First-principles data

We ran transition-state theory on optB88-vdW//r2SCAN+rVV10 (no better than guessing on published processes) on the initial uptake of bis(cyclopentadienyl)dimethylhafnium with no inhibitor on bare copper(111) versus amorphous TiO2, OH coverage 4.1 nm⁻² (10 Pa precursor partial pressure) (remark: r2SCAN+rVV10 missed its lab check on sticking probabilities; first steps on ideal surfaces, not a film's selectivity; one patch of a glass that a learned potential made; the limits are for a further step that takes 1 s or no time; this approach missed its lab check on selectivity; uptake on Cu(111) may be too high) and found that its lower bound on log10(r_uptake on Cu(111) / r_uptake on TiO2) at 150 °C is -11.8, its lower bound on log10(r_uptake on Cu(111) / r_uptake on TiO2) at 250 °C is -10.9, its lower bound on log10(r_uptake on Cu(111) / r_uptake on TiO2) at 350 °C is -10.1, its upper end of the range of log10(rate on Cu(111) / rate on TiO2) for uptake at 150 °C is -6.1, its upper end of the range of log10(rate on Cu(111) / rate on TiO2) for uptake at 250 °C is -6.1 and its upper end of the range of log10(rate on Cu(111) / rate on TiO2) for uptake at 350 °C is -6.0.